Calculated properties

LaTeO3F (P-1), +0.5% uniaxial strain along [100] | HSE06+BSE (remark: doubtful) | binding energy of the lowest Q = 0 exciton 1.252 eV | lowest bright exciton energy 3.864 eV | refractive index at λ = 589 nm from the Bethe–Salpeter equation 1.906
TiVCN (R3m, no. 160), at 2.5 GPa | SevenNet-l3i5 (machine-learned potential) | lowest zone-center optical phonon frequency (negative if imaginary) 132.8 cm-1
Cd4STe3 (Amm2) | DFT-r2SCAN | atomic volume 33 Å^3/atom
C (R-3m, no. 166), ε = +3.6% along [0001], all other strain components zero | SCAN+rVV10 | E_strained − E_unstrained 1.067 meV atom⁻¹ | σ_uniaxial (tensile > 0) 1.193 GPa